Calculated properties

formula, system, functional, result
MoSi2-type OsAl₂, temp. 600 K, r²SCAN, frequency below which heat is carried (50%) 96 cm-1; frequency below which heat is carried (90%) 312 cm-1
A15 Nb₃Ga, "Nb 3d photoelectron line, reference: niobium, in space group 229", r²SCAN, binding energy from the Fermi level 202.54 eV; binding energy shift 0.24 eV; initial state part of the shift 0.30 eV; screening part of the shift -0.06 eV